| crystal | symmetry | case | theory | result | expt. |
|---|---|---|---|---|---|
| BaSO4 | I4_1/amd, tetragonal | - | r2SCAN | crystallographic density Dx 4.024 g/cm3; avg. NN distance rNN 1.684 Å; lattice parameter a 7.551 Å; cell parameter along the c axis 6.756 Å; mean Ba-site bond distance (CN = 8) 2.741 Å | BaSO4 (orthorhombic, Pnma): density 4.5 g/cm³ (298 K) |
| MgZnS2 | I-42d | +2% uniaxial strain along [110] | HISS | V/N 21.2 Å³/atom | - |